LAK on r²SCAN geometries gives a Ga atom (bonded to 5 O at 1.84 to 2.27 Å) in a-InGaO (In:Ga = 1:2) (quenched sample no. 1, free of defects) (remark: such values missed their lab check; a learned potential made the glass) a nuclear quadrupole coupling constant C_Q of ⁷¹Ga of 16.1 MHz.